{"formula": "pyrite-type GeN2", "case": "pressurized to 5 GPa", "xc": "r2SCAN", "remark": "without LO-TO splitting", "highest Γ-point phonon frequency [cm^-1]": 1002}
{"formula": "TiGeO4", "sg": "I-4m2", "case": "(001) biaxial strain, ε = -1%", "xc": "r2SCAN", "remark": "without LO-TO splitting", "highest Γ-point phonon frequency [cm^-1]": 792}